Simulation summary

compound	symmetry	method	result
orthorhombic Zn4Se3Te	Pmm2, orthorhombic	DFT (r2SCAN)	theoretical band gap 1.59 eV
VTi3Si2Ge2	Pm	DFT (PBEsol)	bulk modulus 151 GPa